Calculated properties

compound	symmetry	functional	elastic modulus C$_{13}$ [GPa]	elastic modulus C$_{33}$ [GPa]	elastic modulus C$_{44}$ [GPa]	maximum spin magnetic moment on a single atom [μ_B]	Poisson's ratio (Hill)	polycrystalline P-wave velocity [km/s]
hexagonal intermetallic EuPt	P6$_{3}$/mmc, hexagonal	DFT-HSE06	44.59	139.1	26.38	6.963	0.313	3.009